D019 Ti3Sn (P63/mmc) by r2SCAN meta-GGA => density of states within about 0.4 eV of the Fermi energy 1.110 states/eV per atom
NbWAl6 (C2/m) by GGA-PBEsol => mean atomic volume 15.3 Å^3/atom
Pd-Au-Cu compound Pd2AuCu3 (P4/mmm, tetragonal) by r2SCAN meta-GGA => ΔE_f -0.13 eV per atom
SbSeCl (R-3m, rhombohedral), ultrathin sheet, number of layers: 5 by HSE06+D3 => cleavage energy 0.18 J/m²
Zr-Cu-Ga compound ZrCu2Ga (Fm-3m, cubic), (1 1 0) facet, film 4.3 angstroms in thickness by GGA-PBEsol => density of states within about 0.2 eV of the Fermi energy 0.788 states/eV per atom
indium gallium antimonide In3GaSb4 (Cm, monoclinic), Sn_{Sb} (site 6 of 8), 1 in every 24 substituted by r2SCAN meta-GGA => lattice constant a 7.900 Å, length of lattice vector b 4.569 Å, cell parameter along the c axis 29.95 Å, average distance from the dopant site to its 4 nearest neighbors 2.736 Å, atomic volume change ΔΩ/Ω_0 -0.137 %
Co-Ni-Au-Sn compound CoNi2Au3Sn6 (C2/m, monoclinic), (1 0 0) facet, film 19.0 angstroms in thickness by DFT-LDA => vacuum work function 4.83 eV
V-Pt compound VPt4 (I4/m, tetragonal), (1 1 0) facet, film 13.0 angstroms in thickness by WC (remark: doubtful: it includes the strain energy of another functional's geometry) => surface energy 2.67 J/m²
hafnium titanium niobium nitride HfTi5NbN7 (Imm2, orthorhombic), Mo_{Ti} (site 5 of 5), 20% Mo-doped by r2SCAN meta-GGA => density of states within about 0.4 eV of the Fermi energy 0.394 states/eV per atom
Mg2Rh2Al (P4/mbm), neutral Rh-on-Al antisite, 40-atom cell by SOGGA => density of states within about 0.4 eV of the Fermi energy 0.359 states/eV per atom
Co5Cu2 (Immm) by AM05 (remark: doubtful: it includes the strain energy of another functional's geometry) => ΔE_f 0.12 eV per atom
La-Ga compound La5Ga2 (Ibam, orthorhombic) by GGA-PBEsol => mean atomic volume 28.6 Å^3/atom
lanthanum palladium aluminum silicide La3PdAl3Si2 (P31m, trigonal), neutral N_{i}, 27 atoms per supercell by r2SCAN meta-GGA => largest atomic shift in the host crystal 0.428 Å
SnSiGe2 (P3m1, trigonal) by HSEsol => density of states within about 0.4 eV of the Fermi energy 0.141 states/eV per atom
Ag-Zn-Al compound Ag4Zn2Al (Cmmm, orthorhombic), Si_{Al}, 1 in every 4 substituted by HSE12s (remark: doubtful) => density of states within about 0.4 eV of the Fermi energy 0.234 states/eV per atom
Cr-Ru compound CrRu3 (P63/mmc, hexagonal) by WC => density of states within about 0.4 eV of the Fermi energy 1.081 states/eV per atom
tantalum niobium phosphide Ta3Nb5P8 (P1, triclinic), neutral V_{P} (site 5 of 5), vs. pure elements, 32 atoms/cell by r²SCAN+D3(BJ)-ATM (remark: doubtful: it includes the strain energy of another functional's geometry) => ΔE_f 4.68 eV
GaAl7As4Sb4 (R3, rhombohedral) by HSE06 hybrid DFT => calculated widest DOS gap near the Fermi level E_F 0.580 eV, calculated gap between the highest occupied and lowest unoccupied levels 0.580 eV
RhPt4 (I4/m) by GGA-PBEsol (remark: doubtful: the average over energy may be far from the value at the Fermi level itself, and can even change the other way) => density of states within about 0.4 eV of the Fermi energy 1.564 states/eV per atom
Ta-V-Mo compound Ta5VMo4 (P4/mmm, tetragonal), (1 1 0) facet, film 6.8 angstroms in thickness by WC => vacuum work function 4.50 eV
Nb-V compound NbV5 (P-3m1, trigonal), (10-10) facet, film 11.1 angstroms in thickness by SOGGA => density of states within about 0.2 eV of the Fermi energy 1.621 states/eV per atom
rubidium rhodium hydride Rb3RhH6 (Fm-3m, cubic), (1 1 0) facet, film 9.1 angstroms in thickness by HISS => E_vac − E_VBM 5.20 eV
Ni-Cu compound Ni3Cu (P4/mmm, tetragonal), (1 1 0) facet, film 8.7 angstroms in thickness by vdW-DF-cx => density of states within about 0.2 eV of the Fermi energy 1.563 states/eV per atom, spin polarisation near the Fermi level -75.68 %, highest spin moment of any atom 0.715 μB
ZrNiAuAl (P-3m1) by GGA-PBEsol => density of states within about 0.2 eV of the Fermi energy 0.496 states/eV per atom, polycrystalline shear modulus in the Voigt-Reuss-Hill approximation 69.29 GPa, polycrystalline Young's modulus (Hill) 181.2 GPa, C11 259.6 GPa, C12 115.9 GPa, C13 100.0 GPa